DFT results

## In3PAs2 [No. 186], neutral As monovacancy (VAs) (site 1 of 2), 36 atoms per supercell
r²SCAN results
mean radial displacement of the defect's first coordination shell (positive outward): -0.327 angstrom
maximum displacement of a host atom from its unrelaxed position: 0.348 angstrom

## CaScCu2Ge2 [P-3m1], neutral Sc vacancy, 24-atom cell
r²SCAN results
mean radial displacement of the defect's first coordination shell (positive outward): -0.076 angstrom
maximum displacement of a host atom from its unrelaxed position: 0.112 angstrom

## LaPtNi2 [No. 12], neutral Ni monovacancy (VNi), 36 atoms per supercell
r²SCAN results
mean radial displacement of the defect's first coordination shell (positive outward): 0.039 angstrom
maximum displacement of a host atom from its unrelaxed position: 0.260 angstrom

## TaWMo2 [P4/mmm], neutral W vacancy, 32-atom cell
r²SCAN results
mean radial displacement of the defect's first coordination shell (positive outward): -0.030 angstrom
maximum displacement of a host atom from its unrelaxed position: 0.031 angstrom